Crystal, Symmetry, System, Theory, Result, lab value
CuVO₇Se₂, P2₁/c, -, r2SCAN+U+rVV10, energy barrier for interlayer sliding 10.94 meV/Å², -
RbTaB2O6, Pmn21, -, HSE06+D3, theoretical direct band gap 5.52 eV; theoretical band gap in the presence of spin-orbit coupling 5.19 eV; ρ 4.67 g/cc; energy above the convex hull of competing phases 12 meV/atom, -
ordered Sb₂Se₂.₂₅S₀.₇₅, P1̄, P atom occupying a Se lattice site (PSe), "the study of a defect (r2SCAN+rVV10, against HSE06's band edges)", "energy of formation of the defect with the Fermi energy at the gap centre, in the growth limit that favours it 0.64 eV", -
BiSn₂In, Pmmn, (010) facet, RPBE, work function Φ 3.88 eV, -
Ga4GeSb2Te, I-42m, -, r²SCAN, ρ 5.42 g/cc; energy above the convex hull of competing phases 5 meV/atom; cohesive energy (E_coh) 3.06 eV per atom, -
Zn₂TiGe, P4/mmm, (221) facet, r²SCAN, work function Φ 4.25 eV, -
Sr₃B₂O₆, R3̄c, -, r²SCAN, formation energy from the elements -3.10 eV per atom, -
TmRuZn, Imma, -, r²SCAN, shear modulus of elasticity 44 GPa; modulus of elasticity 119 GPa, -
Li2PtSn2, I41/amd, -, r2SCAN+rVV10, ρ 7.65 g/cc; energy above the convex hull of competing phases -22 meV/atom; cohesive energy (E_coh) 3.83 eV per atom; density of states at the Fermi level 0.33 per eV per atom, -
ordered Ba₀.₈₇₅Ca₀.₁₂₅WO₄, I4̄, (102) facet, r²SCAN, surface formation energy 0.53 J/m2, -
ordered HgTe₀.₈S₀.₂, P3m1, -, r2SCAN+rVV10, ρ 7.81 g/cc; energy above the convex hull of competing phases 41 meV/atom; cohesive energy (E_coh) 1.82 eV per atom; density of states at the Fermi level 0.03 per eV per atom, -
Zr₃C, R3̄m, single platinum impurity atom, r²SCAN, solution energy of Pt at the solubility limit 0.89 eV; Pt solute misfit volume ΔV -7.0 Å^3, -
Bi₄Ni₃U₃, I4̄3d, -, r²SCAN, ρ 12.76 g/cc; energy above the convex hull of competing phases -36 meV/atom; cohesive energy (E_coh) 4.30 eV per atom, -
P2O5, Fdd2, -, r²SCAN, shear modulus of elasticity 25 GPa; modulus of elasticity 64 GPa, "P2O5 (amorphous): shear modulus 12.1 GPa, Young's modulus 31.1 GPa"
β-NaFeO2-type MgSiN₂, -, -, DD-RSH-CAM, theoretical bandgap 6.45 eV, band gap 5.6 eV (X-ray emission and absorption)
Y2Te2Se, R-3m, -, HSE06, theoretical bandgap 1.41 eV, -